[ωB97M-V/SMD//B3LYP-D4] first transition state in the aqueous oxidation of the Si-C bond of Si(OH)F2-CH3 (a cluster model of a low-k organosilicate) by HO2⁻, 3 further explicit waters, etchant at 1 mol/L, multistep oxidation; at this point: Si-O forms: Wiberg bond order between the central Si and the leaving C = 0.81, IAO partial charge of the central Si = 1.93 e, IAO charge q(C) of the leaving atom = -0.95 e, forming-bond Si–O Wiberg index = 0.08
[ωB97M-V/SMD//B3LYP-D4] the second transition state in the aqueous oxidation of the Si-C bond of Si(OH)F2-CH2SiH3 (a cluster model of SiC or SiCO) by H2O2, 3 further explicit waters, etchant at 1 mol/L, multistep oxidation; at this point: C-O forms, Si-C breaks, O-O breaks and H transfer (remark: probably too high, as this functional overestimates saddles with a long O-O bond): Wiberg bond order between the central Si and the leaving C = 0.52, IAO partial charge of the central Si = 1.95 e, IAO charge q(C) of the leaving atom = -0.99 e
[ωB97M-V/SMD//B3LYP-D4] second transition state in the aqueous oxidation of the Si-C bond of Si(OSiH3)(OH)2-CH3 (a cluster model of a low-k organosilicate) by H2O2, 3 further explicit waters, etchant at 1 mol/L, multistep oxidation; at this point: C-O forms, Si-C breaks and O-O breaks (remark: probably too high, as this functional overestimates saddles with a long O-O bond): Wiberg bond order between the central Si and the leaving C = 0.55, IAO partial charge of the central Si = 1.82 e, IAO charge q(C) of the leaving atom = -0.80 e